Computed values

DFT (r2SCAN) run on YPt2Pd intermetallic (P4/mmm, no. 123), Ni_Pt defect, 1 out of 16 finished: lattice constant a = 4.055 Å, c-axis length = 4.155 Å, average distance from the dopant site to its 12 nearest neighbors = 2.861 Å, ΔV_atom/V_atom = -0.633 %
DFT (r2SCAN) run on In6Al7 intermetallic (R-3m, no. 166) (remark: doubtful: the cell may not be fully relaxed) finished: lattice constant a = 5.597 Å, c-axis length = 30.02 Å
DFT (r2SCAN) run on magnesium tetraboride (MgB4) (Pnma, no. 62), Be_Mg defect, 1 out of 8 finished: lattice constant a = 5.506 Å, lattice parameter b = 4.379 Å, c-axis length = 7.272 Å, average distance from the dopant site to its 5 nearest neighbors = 2.265 Å, ΔV_atom/V_atom = -1.287 %
DFT (r2SCAN) run on TiNi2Al5 intermetallic (P2/m, no. 10), In_Al defect (site 3 of 4), 1 out of 20 finished: lattice constant a = 4.615 Å, lattice parameter b = 5.613 Å, c-axis length = 4.626 Å, average distance from the dopant site to its 12 nearest neighbors = 2.805 Å, ΔV_atom/V_atom = 1.652 %